Computed values

the reaction CH3C(C)O* + O* → CH2C(C)O* + OH* on Ru(10-15) / rev-vdW-DF2 / breaking C-H bond distance at the TS: 1.47 angstrom / length of the forming H-O bond in the transition state: 1.19 angstrom / magnitude of the imaginary vibrational wavenumber at the saddle point, slab kept rigid: 1273 1/cm / net Bader charge on the adsorbate in the activated complex: -1.52 e / E_ZPE(TS) − E_ZPE(IS): -0.14 eV